Y3Cu2Ag [P4/mmm], on the lattice of Y3Au2Ag by r2SCAN meta-GGA → mean distance to the nearest neighbour 3.093 Å, mean distance from the Cu site to its 8 nearest neighbours 3.081 Å
trigonal Li$_{3}$HfZr$_{2}$Se$_{6}$ [P$\bar{3}$1m] by DFT (PBEsol) → longitudinal speed of sound in a polycrystal 4.259 km/s, transverse speed of sound in a polycrystal 2.562 km/s, elastic Debye temperature 314.6 K
orthorhombic Sc$_{4}$Se$_{3}$SCl$_{4}$ [Fmm2], (001) in-plane biaxial strain of -1% by rVV10 → computed band gap 1.31 eV
Ti3VAl2C2 [P3m1] by DFT (PBEsol) (remark: doubtful: the average over energy may be far from the value at the Fermi level itself, and can even change the other way) → density of states within about 0.2 eV of the Fermi level 0.425 states/eV per atom
orthorhombic PbMgSnTe$_{3}$ [Imm2] by HISS → computed smallest direct gap 1.287 eV
triclinic Mo$_{4}$Cu [P$\bar{1}$] by DFT (PBEsol) → density of states within about 0.4 eV of the Fermi level 0.877 states/eV per atom, highest zone-centre vibration of the computed cell 242.4 cm⁻¹
tetragonal CuScSe$_{2}$ [P4/mmm] by DFT (PBEsol) → volume 18.7 Å³/atom
Zr5TaPd2Zn4 [I4/mmm] by PET-MAD-S 1.6 (machine-learned potential) (remark: doubtful: the cell and its end members may not have kept one structure) → energy of mixing from Zr3PdZn2 and Ta3PdZn2 in the P4/mmm structure -7.914 meV/atom
trigonal RbIrTe$_{2}$ [P$\bar{3}$m1] by HLE17 → computed smallest direct gap 1.405 eV
rhombohedral MgS$_{2}$ [R$\bar{3}$m] by r2SCAN meta-GGA → density 2.385 g/cm³, mean distance to the nearest neighbour 2.257 Å, mean distance from S to its nearest neighbour 2.089 Å
orthorhombic PF$_{3}$ [Ama2], at 1.5 GPa by r²SCAN+D3(BJ) (remark: doubtful) → lattice constant a 7.526 Å, lattice constant b 7.878 Å, lattice constant c 4.045 Å, change in volume -13.04 %
rhombohedral Bi$_{2}$ScAlO$_{6}$ [R3], +1.5% biaxial (0001) strain at constant perpendicular cell length by r2SCAN meta-GGA → static dielectric constant 35.4
RbNiSbF6 [P3] by DFT-LDA → largest spin moment on one atom 1.649 μB
tetragonal Cd$_{4}$S$_{2}$SeTe [I$\bar{4}$2m] by r2SCAN meta-GGA → computed band gap 1.11 eV
monoclinic AlIn$_{2}$Ga$_{2}$As$_{5}$ [Cm] by PET-OMAD-S (machine-learned potential) → longitudinal speed of sound in a polycrystal 4.378 km/s, transverse speed of sound in a polycrystal 2.403 km/s, elastic Debye temperature 273.3 K
MgZnGeO4 [Imma] by DFT (PBEsol) → bulk modulus 177 GPa